Simulation summary

LDA predicts that the (100) BaCoSi2 surface (Pmmn) (9.7 Å film) has a work function of 2.8 eV.
r2SCAN+SOC predicts that the (11-20) La2SbSe surface (R-3m) (8.9 Å film) has a work function of 3.0 eV.
HSE12s predicts that the (001) Ti3W surface (Cmcm) (4.4 Å film) has a work function of 4.1 eV.
v2-sregTM predicts that a (0001) film of Mn3Co (about 8 Å thick, with Ru for the outermost Co) has a work function of 5.1 eV.
HLE17 predicts that the (110) AsRhZr surface (F-43m) (6.4 Å film) has a work function of 4.4 eV.
HSE predicts that the (0001) GaSc3 surface (P6_3/mmc) (9.8 Å film) has a work function of 3.8 eV.
In experiments on MoSi2 (I4/mmm), the work function is 4.73 eV. LDA gives the (001) surface of MoSi2 (Pnma) (4.2 Å film) a work function of 4.2 eV.
GGA-PBEsol gives the (100) Ag3Ba2S2Se2 surface (I4/mmm) (4.8 Å film) a work function of 3.8 eV.
v2-sregTM gives the (110) PPd4 surface (I4_1/a) (5.4 Å film) a work function of 4.7 eV.
MGGAC predicts that the (10-10) P2RuSc6 surface (P-62m) (18.5 Å film) has a work function of 2.9 eV.
r²SCAN gives the (001) AlNi4 surface (I4/m) (3.5 Å film) a work function of 4.8 eV.
r²SCAN gives the (001) surface of FeRh2Al8 (Immm) (5.3 Å film) (remark: not the ground state) a work function of 4.3 eV.
GGA-PBEsol gives the (010) Cr2HfN5Zr2 surface (C2/m) (8.9 Å film) a work function of 2.8 eV.
GGA-PBEsol gives the (11-20) δ-Al3Pd2 surface (P-3m1) (4.2 Å film) a work function of 4.7 eV.
r²SCAN gives the (101) surface of Sr4IrAu (P4/mmm) (4.2 Å film) (remark: doubtful) a work function of 2.3 eV.
GGA-PBEsol predicts that the (100) Au2Pd5V surface (I4/mmm) (5.9 Å film) has a work function of 5.0 eV.